Simulation summary

With WC, we obtain for CrTi5 (Cmmm, no. 65) (remark: doubtful: it includes the strain energy of another functional's geometry) a formation energy of 0.0 eV/atom.
Calculations on Ga2CdSiO6 (R3, no. 146) with TPSS (remark: doubtful: it includes the strain energy of another functional's geometry) yield a formation energy of -1.9 eV/atom.
Calculations on Au3W (P63/mmc, no. 194) with PBEsol yield a formation energy of 0.5 eV/atom.
Calculations on PtTiS3Se (Pm, no. 6) with r²SCAN+rVV10 yield a formation energy of -1.0 eV/atom.